- C12H8Br2AuN4 (space group P-1): vdW-DF-cx (remark: doubtful: it includes the strain energy of another functional's geometry) formation energy 0.10 eV per atom
- AgCoInSb (space group Pmn21): DFT (PBEsol) formation energy 0.03 eV per atom
- Cr2Ti3Hf2N7 (space group R3m): DFT-LDA (remark: doubtful: it includes the strain energy of another functional's geometry) formation energy -1.70 eV per atom
- CrS2 (space group Fmm2): DFT-LDA (remark: doubtful: it includes the strain energy of another functional's geometry) formation energy -0.88 eV per atom
- YTi3N4 (space group P63/mmc): HSE06 hybrid DFT formation energy -1.74 eV per atom
- Bi4SbSc5 (space group Immm): DFT (PBEsol) formation energy -0.78 eV per atom
- Ba2Pb2As2O (space group I4/mmm): HSE06 hybrid DFT (remark: doubtful: it includes the strain energy of another functional's geometry) formation energy -0.98 eV per atom
- Cs2UI6 (space group Fm-3m): MS-B86bl formation energy -1.20 eV per atom
- Ti3In (space group I4/mmm): RPA@r2SCAN formation energy -0.17 eV per atom
- BiSe3Sn2Te (space group C2): HSE06 hybrid DFT (remark: doubtful: it includes the strain energy of another functional's geometry) formation energy -0.28 eV per atom
- ordered Sn1.5Si1.5Pb (space group P3m1): AM05 formation energy 0.28 eV per atom
- Pb2U (space group Cmmm): r2SCAN meta-GGA (remark: doubtful: it includes the strain energy of another functional's geometry) formation energy -0.09 eV per atom
- Ga5N4P (space group R3m): PET-MAD-S 1.6 (machine-learned potential) formation energy -0.48 eV per atom
- Co5NiPt2 (space group R3m): DFT (PBEsol) formation energy 0.05 eV per atom
- Ti2Si2WC5 (space group P3m1): r2SCAN meta-GGA formation energy -0.04 eV per atom
- Mo5Nb4Ti (space group P4/mmm): RPA@r2SCAN formation energy -0.09 eV per atom
- Al5CoRh (space group R3m): PET-OMat-S (machine-learned potential) formation energy -0.32 eV per atom
- In4NbRh6Ti (space group Cmmm): HSE06 hybrid DFT formation energy -0.71 eV per atom
- BaGd2NiO5 (space group Immm): DFT (PBEsol) formation energy -2.77 eV per atom
- Pb2HgZnS4 (space group R3m): MACE-MPA-0 (machine-learned potential) formation energy -0.37 eV per atom
- Cu3Ag3Sn2In2 (space group Pm): DFT-LDA formation energy 0.08 eV per atom
- AlAs5B4 (space group Imm2): SCAN (remark: doubtful: it includes the strain energy of another functional's geometry) formation energy -0.08 eV per atom
- Ag3CrSe4 (space group P-43m): DFT (PBEsol) formation energy -0.10 eV per atom
- F6NiRu (space group P312): optPBE-vdW (remark: doubtful: it includes the strain energy of another functional's geometry) formation energy -1.85 eV per atom
- LaV2Si2C (space group P4/mmm): PET-MAD-S 1.6 (machine-learned potential) formation energy -0.68 eV per atom
- CoFeGeRu (space group P3m1), P3m1 order with 67% unlike pairs: PET-OMat-S (machine-learned potential) formation energy -0.14 eV per atom
- Mg5Sr (space group P6/mmm): vdW-DF3-opt2 formation energy -0.06 eV per atom
- SrLiP (space group P63/mmc): HSE06 hybrid DFT (remark: doubtful: it includes the strain energy of another functional's geometry) formation energy -1.08 eV per atom
- Sn7Si2C3 (space group P3m1): WC (remark: doubtful: it includes the strain energy of another functional's geometry) formation energy 0.50 eV per atom
- O3RuYb (space group Pnma): HSE06 hybrid DFT (remark: doubtful: it includes the strain energy of another functional's geometry) formation energy -2.15 eV per atom
- ordered Hf0.5Ti0.5F3 (space group Fm-3m): SevenNet-l3i5 (machine-learned potential) formation energy -3.45 eV per atom
- Al2GeLa2 (space group Cmcm): r2SCAN meta-GGA formation energy -0.73 eV per atom